Calculated properties

CaAl₂ZrO₆ (P4/mmm, tetragonal) by HSE06@PBE => theoretical bandgap energy 3.6 eV
CoPd3Ge2Si2 (Pm), at 6 GPa by r2SCAN => theoretical bandgap energy 0.0 eV